Computed values

compound & symmetry & theory & result \\
\hline
InBi$_{2}$Se$_{4}$Cl & C2/m, no. 12 & r²SCAN+rVV10 & ΔH$_{f}$ -0.66 eV per atom \\
Ga$_{3}$NiLa$_{2}$ & Cm, no. 8 & r²SCAN & La 5d PDOS at E$_{F}$ (states/eV/La atom) 0.71; La 4f PDOS at E$_{F}$ (states/eV/La atom) 0.090; Ni 3d PDOS at E$_{F}$ (states/eV/Ni atom) 0.71; Ga 4s PDOS at E$_{F}$ (states/eV/Ga atom) 0.038; Ga 4p PDOS at E$_{F}$ (states/eV/Ga atom) 0.45 \\
Zr4Co3Ge & Pm & r²SCAN & ħω_p 2.06 eV; root-mean-square Fermi velocity 2.17 ×10⁵ m/s; resistivity–mean free path product (ρλ) 27.3 ×10⁻¹⁶ Ω m²; lowest plasma frequency ω$_{p}$ 1.87 eV; maximum plasma frequency 2.30 eV; ρ$_{0λ}$ along the best axis 22.7 ×10⁻¹⁶ Ω m² \\
AuCu$_{3}$Sr$_{2}$Sb$_{4}$ & P$\bar{4}$m2, no. 115 & r²SCAN & volume-normalised absorption cross-section of a small spherical particle in water over 400–700 nm 13 μm²/μm³; volume-normalised absorption cross-section of a small spherical particle in water over 700–1350 nm 9.3 μm²/μm³ \\